DFT results

La2MgRu (Cmcm); r2SCAN+rVV10; mean Bader charge (La) 0.99 e; mean Bader charge (Mg) 0.14 e; mean Bader charge (Ru) -2.13 e